DFT results

Compound; System; Functional; Remark; Result
uncovered (0001) surface of the hexagonal phase of La2O3; ordered monolayer of the phosphonic acid C12H27O3P (R-PO(OH)2 → RPO3H* + H*, R = dodecyl, H* on a surface anion), 4.99 molecules per nm², 2 per cell; BEEF-vdW on rev-vdW-DF2 geometries; "this kind of calculation missed its lab check; such changes were mostly too negative; protons moved, so the layer isn't quite the equation's product; includes a rearrangement of the surface"; change in work function after coating, taken as the vacuum-level step with band bending neglected -0.06 eV
bare Cu(110) substrate; ordered monolayer of the amine C6H7N (R-NH2 → RNH2*, R = phenyl), 4.46 molecules per nm², 2 per cell; rev-vdW-DF2; "this kind of calculation missed its lab check; such changes were mostly too negative; a thicker slab binds a little more weakly"; ΔΦ -1.74 eV
bare Pt(111); ordered monolayer of the thiol C11H24OS (R-SH → RS* + ½ H2, R = 11-hydroxyundecyl), 3.75 molecules per nm², 1 per cell; rev-vdW-DF2; "this kind of calculation missed its lab check; such changes were mostly too negative"; ΔΦ -2.23 eV
bare AlN(10-10); ordered monolayer of the carboxylic acid C5H10O2 (R-COOH → RCOO* + H*, R = butyl, H* on a surface anion), 2.59 molecules per nm², 2 per cell; BEEF-vdW on rev-vdW-DF2 geometries; "this kind of calculation missed its lab check; such changes were mostly too negative"; change in work function after coating, taken as the vacuum-level step with band bending neglected -1.53 eV
bare W(110) substrate; ordered monolayer of the phosphonic acid C6H2F5O3P (R-PO(OH)2 → RPO3H* + ½ H2, R = pentafluorophenyl), 2.83 molecules per nm², 1 per cell; r2SCAN+rVV10 on rev-vdW-DF2 geometries; "this kind of calculation missed its lab check; such changes were mostly too negative"; ΔΦ -1.30 eV
bare Rh(111) substrate; ordered monolayer of the thiol C11H22S (R-SH → RS* + ½ H2, R = undec-10-enyl), 4.6 molecules per nm², 2 per cell; r2SCAN+rVV10 on rev-vdW-DF2 geometries; "this kind of calculation missed its lab check; such changes were mostly too negative"; ΔΦ -1.35 eV
bare WC(0001), ending in W; ordered monolayer of the phosphonic acid C18H39O3P (R-PO(OH)2 → RPO3H* + ½ H2, R = octadecyl), 3.9 molecules per nm², 2 per cell; r2SCAN+rVV10 on rev-vdW-DF2 geometries; "this kind of calculation missed its lab check; such changes were mostly too negative"; ΔΦ -2.97 eV
bare rutile TiO2(110); ordered monolayer of the phosphonic acid C7H9O3P (R-PO(OH)2 → RPO3H* + H*, R = benzyl, H* on a surface anion), 2.61 molecules per nm², 1 per cell; BEEF-vdW on rev-vdW-DF2 geometries; "this kind of calculation missed its lab check; sensitive to the slab's thickness; such changes were mostly too negative"; change in work function after coating, taken as the vacuum-level step with band bending neglected -1.16 eV
bare Au(111) substrate; ordered monolayer of the carboxylic acid C8H8O2 (R-COOH → RCOO* + ½ H2, R = benzyl), 4.58 molecules per nm², 2 per cell; optB88-vdW on rev-vdW-DF2 geometries; "this kind of calculation missed its lab check; such changes were mostly too negative; noisy by about 0.05 eV; without the herringbone reconstruction"; ΔΦ -0.55 eV
hydroxylated rutile SnO2(110), with 4.7 terminal OH and 4.7 bridging OH per nm²; ordered monolayer of the aminosilane C10H17NSi (O-H* + R-SiMe2(NMe2) → O-SiMe2R* + HNMe2, R = phenyl), 2.33 molecules per nm², 1 per cell; r2SCAN+rVV10 on rev-vdW-DF2 geometries; "this kind of calculation missed its lab check; sensitive to the slab's thickness; such changes were mostly too negative"; change in work function after coating, taken as the vacuum-level step with band bending neglected -0.28 eV
bare Ag(111) substrate; ordered monolayer of the thiol C11H24OS (R-SH → RS* + ½ H2, R = 11-hydroxyundecyl), 5.56 molecules per nm², 2 per cell; optB88-vdW on rev-vdW-DF2 geometries; "this kind of calculation missed its lab check; without the metal adatoms that real thiolates bind; such changes were mostly too negative; noisy by about 0.05 eV"; ΔΦ 0.45 eV
bare GeO2(110) in the rutile structure; ordered monolayer of the alcohol C8H18O (R-OH → RO* + H*, R = octyl, H* on a surface anion), 4.2 molecules per nm², 3 per cell; r2SCAN+rVV10 on rev-vdW-DF2 geometries; "this kind of calculation missed its lab check; sensitive to the slab's thickness; such changes were mostly too negative; protons moved, so the layer isn't quite the equation's product"; change in work function after coating, taken as the vacuum-level step with band bending neglected -2.35 eV
bare Ti(0001) substrate; ordered monolayer of the amine C12H27N (R-NH2 → RNH2*, R = dodecyl), 4.49 molecules per nm², 1 per cell; rev-vdW-DF2; "this kind of calculation missed its lab check; r2SCAN+rVV10's magnetism here may be an artefact; such changes were mostly too negative; without spin, though the layer may be magnetic"; ΔΦ -2.66 eV
Ta-terminated (0001) face of θ-TaN; ordered monolayer of the amine C10H6F17N (R-NH2 → RNH2*, R = 1H,1H,2H,2H-perfluorodecyl), 3.36 molecules per nm², 1 per cell; optB88-vdW on rev-vdW-DF2 geometries; "this kind of calculation missed its lab check; such changes were mostly too negative; noisy by about 0.05 eV"; ΔΦ -1.41 eV
bare Mo(110) substrate; ordered monolayer of the phosphonic acid C11H26NO3P (R-PO(OH)2 → RPO3H* + ½ H2, R = 11-aminoundecyl), 4.09 molecules per nm², 2 per cell; optB88-vdW on rev-vdW-DF2 geometries; "this kind of calculation missed its lab check; such changes were mostly too negative; noisy by about 0.05 eV"; ΔΦ -2.88 eV
bare monoclinic ZrO2(-111) substrate; ordered monolayer of the phosphonic acid C11H25O4P (R-PO(OH)2 → RPO3H* + H*, R = 11-hydroxyundecyl, H* on a surface anion), 4.51 molecules per nm², 2 per cell; BEEF-vdW on rev-vdW-DF2 geometries; "this kind of calculation missed its lab check; such changes were mostly too negative; a proton has passed between the heads, so the equation gives their average form"; change in work function after coating, taken as the vacuum-level step with band bending neglected -0.70 eV
pristine TiN(100); ordered monolayer of the phosphonic acid C7H9O3P (R-PO(OH)2 → RPO3H* + ½ H2, R = benzyl), 3.74 molecules per nm², 1 per cell; BEEF-vdW on rev-vdW-DF2 geometries; "this kind of calculation missed its lab check; such changes were mostly too negative"; ΔΦ 0.66 eV
(0001)-oriented α-Al2O3 with a hydroxylated surface (15.3 bridging OH sites/nm²); ordered monolayer of the aminosilane C15H35NOSi (O-H* + R-SiMe2(NMe2) → O-SiMe2R* + HNMe2, R = 11-hydroxyundecyl), 2.56 molecules per nm², 2 per cell; r2SCAN+rVV10 on rev-vdW-DF2 geometries; "this kind of calculation missed its lab check; such changes were mostly too negative"; change in work function after coating, taken as the vacuum-level step with band bending neglected -0.34 eV
bare Al(111) substrate; ordered monolayer of the amine C4H11N (R-NH2 → RNH2*, R = butyl), 4.84 molecules per nm², 1 per cell; optB88-vdW on rev-vdW-DF2 geometries; "this kind of calculation missed its lab check; such changes were mostly too negative; noisy by about 0.05 eV; a thicker slab binds a little more weakly; its size may be too small, as electrons can leak through the layer"; ΔΦ -2.66 eV
pristine NiAl(110); ordered monolayer of the thiol C10H5F17S (R-SH → RS* + ½ H2, R = 1H,1H,2H,2H-perfluorodecyl), 2.89 molecules per nm², 1 per cell; BEEF-vdW on rev-vdW-DF2 geometries; "this kind of calculation missed its lab check; such changes were mostly too negative"; ΔΦ 0.05 eV
hydroxylated wurtzite ZnO(0001), with 5.6 bridging OH per nm²; ordered monolayer of the silanetriol C6H8O3Si (O-H* + R-Si(OH)3 → O-Si(OH)2R* + H2O, R = phenyl), 3.7 molecules per nm², 2 per cell; optB88-vdW on rev-vdW-DF2 geometries; "this kind of calculation missed its lab check; the polar slab has an unscreened field; such changes were mostly too negative; the silanes aren't cross-linked; protons moved, so the layer isn't quite the equation's product; includes a rearrangement of the surface"; change in work function after coating, taken as the vacuum-level step with band bending neglected 1.32 eV
bare Ru(0001) substrate; ordered monolayer of the thiol C18H38S (R-SH → RS* + ½ H2, R = octadecyl), 5.29 molecules per nm², 1 per cell; r2SCAN+rVV10 on rev-vdW-DF2 geometries; "this kind of calculation missed its lab check; such changes were mostly too negative"; ΔΦ -2.46 eV
bare Ta(110) substrate; ordered monolayer of the phosphonic acid C11H25O4P (R-PO(OH)2 → RPO3H* + ½ H2, R = 11-hydroxyundecyl), 3.72 molecules per nm², 2 per cell; BEEF-vdW on rev-vdW-DF2 geometries; "this kind of calculation missed its lab check; such changes were mostly too negative"; ΔΦ -2.27 eV
bare tetragonal SrTiO3(001), SrO-ended; ordered monolayer of the carboxylic acid C7H6O2 (R-COOH → RCOO* + H*, R = phenyl, H* on a surface anion), 4.95 molecules per nm², 3 per cell; BEEF-vdW on rev-vdW-DF2 geometries; "this kind of calculation missed its lab check; such changes were mostly too negative"; change in work function after coating, taken as the vacuum-level step with band bending neglected 1.77 eV